Computed values

LDA (VWN) predicts that Pd3Fe (P4/mmm, No. 123) has a N(E) within ~0.4 eV of EF of 1.079 states/eV per atom and a largest on-site spin moment of 3.240 μB. Experiment gives Pd3Fe (ordered, Pm-3m) an ordered moment of 3.1 μB (for Fe).
PBE0 gives Be2BaNa2F8 (R-3m, No. 166) a theoretical smallest direct gap of 9.911 eV.
rev-vdW-DF2 predicts that Sn3VSe8 (P-3m1, No. 164) (under biaxial strain of -2.25% in the (0001) plane) has a volume per atom of 24.2 Å^3/atom.
DFT-LDA gives IrRuO4 (Pmn21, No. 31) (under biaxial strain of -1.2% in the (001) plane) (remark: doubtful: the average over energy may be far from the value at the Fermi level itself, and can even change the other way) a N(E) within ~0.4 eV of EF of 0.561 states/eV per atom.
optB88-vdW gives Ga2B2NAs3 (Amm2, No. 38) an E_f of 0.18 eV/atom.
HSE03 predicts that CoV3TiZr (R3m, No. 160) has a theoretical electronic band gap of 0.00 eV.
vdW-DF3-opt1 gives Zn4Rh4MgLi3 (Cm, No. 8) a theoretical electronic band gap of 0.00 eV.
MACE-MPA-0 (machine-learned potential) gives Co6UGe6 (P6/mmm, No. 191) (+2.4% strain along [11-20], no Poisson relaxation) an E(ε) − E(0) of 5.850 meV/atom and a longitudinal stress in uniaxial tension (+) or compression (−) of 5.585 GPa.